DFT results

## CsGeBiI6 (P-31m)
DFT (LDA) results
remark: doubtful: it includes the strain energy of another functional's geometry
energy relative to the P312 ordering: 45.48 meV atom⁻¹